First-principles data

- one H sitting in an O vacancy of amorphous In-Si oxide having In:Si = 5:1, charge -1, with H bonded to In at 1.89 Å, In at 1.98 Å, In at 2.37 Å, and 2.49 Å from the nearest O: r2SCAN (remark: a learned potential made the glass; this method's wavenumbers just missed their lab check) highest harmonic wavenumber of H 1336 cm⁻¹, net Bader charge of H -0.46 e